First-principles data

(100) BaMg2As2 surface (#139), 8.6 Å film by r²SCAN -> surface energy per unit area 0.90 J/m2
L12 PtNi3 (Pm-3m), (111) surface, 6.2 Å film by MEAM (force field) -> surface energy per unit area 1.61 J/m2
Ta8Ni (I4/mmm), (110) surface, 20.2 Å film by PET-OMat-S (machine-learned potential) -> surface energy per unit area 2.52 J/m2
HfZr2N (Immm), (010) surface, 4.4 Å film by PBEsol -> surface energy per unit area 1.78 J/m2
(110) TiNbVIr surface (#216), 13.1 Å film by r2SCAN+SOC -> surface energy per unit area 2.55 J/m2
(10-10) LiYbCu2P2 surface (#164), 13.6 Å film by HSE06 (remark: doubtful: it includes the strain energy of another functional's geometry) -> surface energy per unit area 1.48 J/m2
Ga3AlN4 (R3m), (11-20) surface, 4.7 Å film by r2SCAN+D4 -> surface energy per unit area 2.45 J/m2
(110) HfZrAg2 surface (#99), 9.7 Å film by PBEsol -> surface energy per unit area 1.72 J/m2
(100) Hf3Al2 surface (#136), 15.0 Å film by r2SCAN+SOC (remark: doubtful: it includes the strain energy of another functional's geometry) -> surface energy per unit area 2.15 J/m2
(100) ZrTiSi2 surface (#31), 3.7 Å film by PBEsol -> surface energy per unit area 2.13 J/m2
Cd2OS (Cm), (010) surface, 3.9 Å film by PBEsol -> surface energy per unit area 0.43 J/m2
PtNiCu3 (Imm2), (010) surface, 7.0 Å film by EAM (force field) -> surface energy per unit area 1.97 J/m2
(100) CaGa4 surface (#139), 10.8 Å film by r²SCAN -> surface energy per unit area 0.73 J/m2
(11-20) AgGaTe2 surface (#160), 11.1 Å film by PBEsol+D3 (remark: doubtful: it includes the strain energy of another functional's geometry) -> surface energy per unit area 0.35 J/m2
(101) CaNi2Cu4 surface (#139), 11.3 Å film by HSE12 (remark: doubtful: it includes the strain energy of another functional's geometry) -> surface energy per unit area 1.42 J/m2
(010) CuNbO3 surface (#2), 9.0 Å film by PBEsol -> surface energy per unit area 0.70 J/m2
(010) Ru3GaAl2 surface (#65), 19.0 Å film by r2SCAN+SOC -> surface energy per unit area 2.52 J/m2
LaScPd2Ga2 (P-3m1), (10-10) surface, 15.4 Å film by HSE03+SOC (remark: doubtful: it includes the strain energy of another functional's geometry) -> surface energy per unit area 1.48 J/m2
wurtzite LiBr (P63mc), (10-10) surface, 3.6 Å film by LDA (remark: doubtful: it includes the strain energy of another functional's geometry) -> surface energy per unit area 0.23 J/m2
(001) Ca2PN3 surface (#64), 11.2 Å film by r2SCAN+D3(BJ) -> surface energy per unit area 1.53 J/m2
(100) Ba3AuAg3 surface (#12), 11.2 Å film by SevenNet-0 (machine-learned potential) -> surface energy per unit area 0.25 J/m2
(110) Rb2LaOsO6 surface (#225), 9.0 Å film by optB88-vdW (remark: doubtful: it includes the strain energy of another functional's geometry) -> surface energy per unit area 1.01 J/m2
MgZr6Bi2 (P-62m), (10-10) surface, 6.7 Å film by PBEsol -> surface energy per unit area 1.54 J/m2
Tl2PtCl5Br (I4mm), (100) surface, 10.4 Å film by MACE-MPA-0 (machine-learned potential) -> surface energy per unit area 0.07 J/m2
HfNi2Si2 (P4/nmm), (100) surface, 5.5 Å film by HISS (remark: doubtful: it includes the strain energy of another functional's geometry) -> surface energy per unit area 2.36 J/m2
(110) Ru2AlSi surface (#123), 8.3 Å film by PET-OMAD-S (machine-learned potential) -> surface energy per unit area 2.25 J/m2
BaMgAg (I4/mmm), (100) surface, 7.1 Å film by HSE06 (remark: doubtful: it includes the strain energy of another functional's geometry) -> surface energy per unit area 0.48 J/m2
(100) Mn2Co3Al surface (#65), 7.9 Å film by r2SCAN+rVV10 -> surface energy per unit area 2.74 J/m2
(100) MgPb2SSe2 surface (#44), 10.2 Å film by r²SCAN -> surface energy per unit area 0.61 J/m2
(010) TiMnSb surface (#62), 3.8 Å film by PBEsol (remark: doubtful) -> surface energy per unit area 1.47 J/m2
(101) Ba4CuZn surface (#123), 11.5 Å film by r²SCAN -> surface energy per unit area 0.44 J/m2
(10-10) La3ZnIn2 surface (#164), 9.4 Å film by PET-MAD-S 1.6 (machine-learned potential) -> surface energy per unit area 0.84 J/m2